DFT results

Crystal  Space group  Case  Functional  Incompressibility [GPa]
MgAuGa  F-43m  -  r2SCAN meta-GGA  80
NaLaHf2S6  C2/m  -  r2SCAN meta-GGA  28
KNaSeF6  P312  -  r²SCAN+rVV10  26
TaFeAs  Pnma  NSP calculation  r2SCAN meta-GGA  248
NiPdGe2  P21/m  -  r2SCAN meta-GGA  143
TiNbCSe  P-3m1  -  DFT (PBE)  168
La2Pt  Pnma  -  r2SCAN meta-GGA  52
U2VN4  I4/mmm  -  r2SCAN meta-GGA  185